Calculated properties

Q: What does HSE06 give for AuSbSn [F4̄3m, no. 216]?
A: The formation energy is 0.0 eV atom⁻¹.

Task: estimate the LDA result for Ga₂Al₂AsSb₃ [P3m1, no. 156] (biaxial ε_∥ = -1%, (112̄0) plane).
Answer: near-Fermi-level density of states (DOS, window half-width ≈ 0.2 eV) 0.032 states/eV per atom, ΔE vs. the undeformed cell 2.033 meV atom⁻¹ and mean in-plane stress σ_∥ (positive = tensile) -1.240 GPa

Q: What does HISS give for LaAgAs [P6₃/mmc, no. 194]?
A: The near-Fermi-level density of states (DOS, window half-width ≈ 0.2 eV) is 0.745 states/eV per atom, the Hill shear modulus is 41.71 GPa, the Hill-averaged Young's modulus is 106.6 GPa, the elastic stiffness coefficient c11 is 162.5 GPa, the elastic stiffness coefficient c12 is 61.65 GPa and the elastic stiffness coefficient c13 is 56.67 GPa.

Task: estimate the PBEsol result for Al₂Ga₂SiO₈ [C2/m, no. 12].
Answer: cell volume per atom 10 Å³ per atom

Task: estimate the r²SCAN result for Ir4SbAs3Te4 [Cm].
Answer: formation energy -0.5 eV atom⁻¹

Q: What does r²SCAN give for ZrSi2-type hafnium disilicide (P = 16 GPa)?
A: The near-Fermi-level density of states (DOS, window half-width ≈ 0.2 eV) is 0.166 states/eV per atom.

Q: What does r²SCAN give for Al2CO [R-3m]?
A: The cell volume per atom is 10 Å³ per atom.

Task: estimate the GFN1-xTB (tight binding) result for AlB4N5 [I-4m2] (-2% uniaxial strain along [110]).
Answer: ΔE vs. the undeformed cell 3.984 meV atom⁻¹ and uniaxial stress (tension positive) -9.162 GPa

Task: estimate the optB88-vdW result for YPd₃Al₂ [P6/mmm, no. 191].
Answer: formation energy -0.9 eV atom⁻¹

Q: What does HSE12s give for ordered Co₃Si₀.₅Ge₀.₅ [Fm3̄m, no. 225]?
A: The calculated band gap is 0.0 eV.

Task: estimate the OFR2 result for YRhAgZn [F4̄3m, no. 216].
Answer: calculated band gap 0.0 eV

Q: What does PBEsol give for CaRhSi3 [I4mm] (on the lattice of CaRhGe3)?
A: The electrical resistivity at 300 K is 39 uOhm cm.

Task: estimate the HSE12s result for AgGeSeS2 [C2/m] (+3% biaxial strain in the (001) plane, other dimensions held).
Answer: calculated band gap 0.0 eV

Q: What does r²SCAN give for Y₂LiSn [P4/mmm, no. 123]?
A: The near-Fermi-level density of states (DOS, window half-width ≈ 0.2 eV) is 0.760 states/eV per atom, the ⟨v_F⟩ is 3.337 10⁵ m/s, the ħω_p (directional average) is 3.332 eV, the intraband plasma energy for polarisation parallel to the basal plane is 3.460 eV, the intraband plasma frequency ω_p (E ∥ c) is 3.059 eV and the bulk resistivity × MFP, directional mean is 17.46 10⁻¹⁶ Ω m².

Q: What does HSE06 give for ScGaN2 [Cm]?
A: The unit-cell edge length a is 11.39 Å, the length of lattice vector b is 3.384 Å, the c lattice constant is 6.069 Å, the ρ is 4.751 g cm⁻³, the nearest-neighbor distance averaged over all atoms is 1.978 Å and the β (conventional cell) is 121.5 degrees.

Task: estimate the r²SCAN result for Sr₄SeS₂Te [Pmmm, no. 47] (remark: doubtful).
Answer: conduction-band effective mass 0.38 m0

Q: What does r²SCAN give for CdZn₄Se₄Te [Imm2, no. 44]?
A: The formation energy is -0.8 eV atom⁻¹.

Task: estimate the PET-MAD-S 1.6 (machine-learned potential) result for LiCa₂AgF₆ [R3, no. 146].
Answer: cell volume per atom 14 Å³ per atom

Q: What does AM05 give for palladium ditelluride (PdTe₂) [P3̄m1, no. 164] (uniaxial strain ∥ [0001]: -2.25%) (remark: doubtful: the differences between the cells may be largely numerical noise or rounding)?
A: The lowest optical-branch frequency at the BZ center (negative for an imaginary mode) is 66.65 cm⁻¹.

Q: What does PBEsol give for Ta₃Nb₄ [I4/mmm, no. 139] (biaxial ε_∥ = -0.75%, (110) plane) (remark: without LO-TO splitting)?
A: The maximum zone-center phonon frequency (no LO-TO splitting) is 212 cm⁻¹.

Q: What does HSE06 give for Sc₃HfZr₂Ir₆ [C2/m, no. 12]?
A: The calculated band gap is 0.0 eV.

Q: What does optPBE-vdW give for TiNi₂Pt₂ [C2/m, no. 12]?
A: The formation energy is -0.5 eV atom⁻¹.

Task: estimate the r²SCAN result for Al₄PAs₂Sb [P4̄2m, no. 111] (uniaxial strain ∥ [110]: -1.2%) (remark: without LO-TO splitting).
Answer: maximum zone-center phonon frequency (no LO-TO splitting) 403 cm⁻¹

Task: estimate the r²SCAN result for NbIrCo [P63/mmc] (+1.2% uniaxial strain along [11-20]).
Answer: mean lateral strain ε_lat -0.343 %